Simulation summary

Compound, Space group, System, Functional, Remark, Result
LiSb2, "Fm-3m, #225", (110) surface, r²SCAN+rVV10, perhaps lowered by a distortion, surface energy γ 0.3 J/m2
SrLaAlTiO6, "F-43m, #216", -, r²SCAN, -, rigidity modulus 125 GPa; modulus of elasticity 310 GPa
CdSbAs, "Pna2_1, #33", "temperature: 900, bands: hse06, carriers: electrons, doping: 19", "AMSET without the carriers' screening of phonons (r²SCAN's bands fitted to HSE06's, with spin-orbit coupling)", -, "1/τ_POP (electrons, pure crystal, 900 K) 75.5 per ps; AMSET-predicted Seebeck coefficient α at 900 K for 10¹⁹ cm⁻³ electron doping -451 μV K⁻¹"
MgIn4N5, "I-4, #82", -, r²SCAN+rVV10, -, calculated band gap Eg 0.0 eV
Ba2Zn2BrF7, "P2_1/m, #11", -, r²SCAN, -, net magnetization 0.0 μ_B/atom
CsZn2SnP3, "Ama2, #40", temperature: 300, "Boltzmann equation in PET-MAD, on a structure that the potential relaxed and DFT didn't", -, "average lattice thermal conductivity at 300 K from the Boltzmann transport equation with a machine-learned potential 5.78 W m-1 K-1; κL along the highest-κL direction (BTE, MLIP, 300 K) 5.93 W m-1 K-1; lattice thermal conductivity along the least conductive direction at 300 K (BTE, machine-learned potential) 5.59 W m-1 K-1; ratio of largest to smallest principal lattice thermal conductivity at 300 K from the phonon Boltzmann equation with a machine-learnt potential 1.06; MLIP-BTE average κ_lat at 300 K with no isotope scattering 5.85 W m-1 K-1; mean frequency-normalised phonon linewidth at 300 K from MLIP-based Boltzmann transport 1.41 %"
Ba3GaN3, "P2_1/c, #14", -, HSEsol, -, atomic volume 19 Å³/atom
Cu3ZnTe4, I-42m, -, r²SCAN, -, E_f -0.2 eV/atom
Co2AlGe2, P3m1, -, r²SCAN+rVV10, -, ρ_calc 7.40 g/cm³; energy relative to competing phases 39 meV atom⁻¹; atomisation energy per atom 4.60 eV/atom; total DOS at the Fermi energy 0.29 per eV per atom
Mg3VO4, "I4/mmm, #139", temperature: 300, Boltzmann equation in r²SCAN+U, -, "r2SCAN+U BTE mode-averaged phonon linewidth normalized by frequency at 300 K 0.66 %; relative contribution of phonon coherences to the lattice thermal conductivity at 300 K (BTE, r2SCAN+U) 1.25 %"
BaSb2O6, "P-31m, #162", -, G0W0 with spin-orbit coupling, -, calculated band gap Eg 5.7 eV
AlNbO3, "P-6m2, #187", -, r²SCAN+rVV10, -, ρ_calc 5.50 g/cm³; energy relative to competing phases 7 meV atom⁻¹; atomisation energy per atom 6.80 eV/atom
Ni2Zr3S6, "P31m, #157", "start: r²SCAN, carriers: electrons", "G0W0 from r²SCAN, with spin-orbit coupling where it matters, at 300 K", -, electron DOS effective mass (G0W0) 2.08 mₑ
W3Al, "Fm-3m, #225", (331) surface, r²SCAN, -, surface energy γ 2.8 J/m2
Mn2Fe3Co3, "Pmmm, #47", -, r²SCAN, -, net magnetization 2.5 μ_B/atom
Be2SeS, "R3m, #160", -, HSE, -, atomic volume 16 Å³/atom